Computed values

Task: estimate the PBE+D3(BJ) result for the (100) surface of theta-Al2O3 [C2/m] (11.4 Å film).
Answer: ionization potential 6.84 eV